DFT results

According to DFT-PBEsol, CsZn4P2As (P4/mmm) has a S-wave velocity of the polycrystalline material of 2.209 km s⁻¹ and a ΘD (elastic) of 263.3 K.

According to DFT-PBEsol, Ag3Si (silver silicide) (Pmm2) has a S-wave velocity of the polycrystalline material of 1.537 km s⁻¹ and a ΘD (elastic) of 205.3 K.

According to SevenNet-l3i5 (machine-learned potential), ordered MnCo2In2.5Ga0.5 (I4/mmm) has a S-wave velocity of the polycrystalline material of 1.643 km s⁻¹ and a ΘD (elastic) of 221.3 K.

According to DFT-PBEsol, EuIrGe2 (R-3m) has a S-wave velocity of the polycrystalline material of 1.806 km s⁻¹ and a ΘD (elastic) of 226.0 K.